RbEuS2 in R-3m, (11-20) surface, 8.3 Å film by HISS (remark: doubtful: the result may have an error that comes from the set-up or the analysis) -> maximum site-projected spin moment 6.111 μB